DFT results

Task: estimate the r²SCAN result for TiCuSn (space group P6_3mc).
Answer: average on-site IFC (Ti) 110 N/m, average on-site IFC (Cu) 97 N/m and average on-site IFC (Sn) 163 N/m

Q: What does r²SCAN give for Ti3Zn3N (space group Fd-3m)?
A: The average on-site IFC (Ti) is 166 N/m, the average on-site IFC (Zn) is 131 N/m and the average on-site IFC (N) is 204 N/m.

Task: estimate the r²SCAN result for MgAl3SiO6(BO3) (space group Pnma).
Answer: average on-site IFC (Mg) 204 N/m, average on-site IFC (Al) 354 N/m, average on-site IFC (Si) 762 N/m, average on-site IFC (B) 691 N/m and average on-site IFC (O) 356 N/m

Q: What does r2SCAN+U give for MnTi2O5 (space group Cmcm)?
A: The average on-site IFC (Mn) is 162 N/m, the average on-site IFC (Ti) is 352 N/m and the average on-site IFC (O) is 207 N/m.

Q: What does r²SCAN give for Ag2CdGeS4 (space group Pna2_1)?
A: The average on-site IFC (Ag) is 43 N/m, the average on-site IFC (Cd) is 90 N/m, the average on-site IFC (Ge) is 245 N/m and the average on-site IFC (S) is 136 N/m.

Task: estimate the r2SCAN+U result for Ca2BiCrO6 (space group Cmc2_1).
Answer: average on-site IFC (Ca) 121 N/m, average on-site IFC (Bi) 247 N/m, average on-site IFC (Cr) 703 N/m and average on-site IFC (O) 195 N/m

Q: What does r²SCAN give for LaGeBO5 stillwellite (space group P3_1)?
A: The average on-site IFC (La) is 175 N/m, the average on-site IFC (Ge) is 613 N/m, the average on-site IFC (B) is 468 N/m and the average on-site IFC (O) is 298 N/m.

Task: estimate the r²SCAN result for DyCuOSe (space group P4/nmm).
Answer: average on-site IFC (Dy) 206 N/m, average on-site IFC (Cu) 38 N/m, average on-site IFC (O) 198 N/m and average on-site IFC (Se) 104 N/m